DFT results

## CH2O2F2·HF (#2), element: C, hole: whole
r2SCAN, with a whole hole results
energy of the first inflection in the carbon K-edge XANES in the full core-hole (FCH) approximation: 294.7 eV
C K-edge first-peak energy with a full core hole: 295.2 eV
C K-edge XANES first-peak cross section (full core hole): 15.563 Mb
photon energy of the most intense C 1s NEXAFS resonance with a full core hole: 295.2 eV

## Nb2B2C (R-3m), element: C, hole: whole
r2SCAN, with a whole hole results
energy of the first inflection in the carbon K-edge XANES in the full core-hole (FCH) approximation: 282.5 eV
C K-edge first-peak energy with a full core hole: 285.2 eV
C K-edge XANES first-peak cross section (full core hole): 2.267 Mb
photon energy of the most intense C 1s NEXAFS resonance with a full core hole: 285.2 eV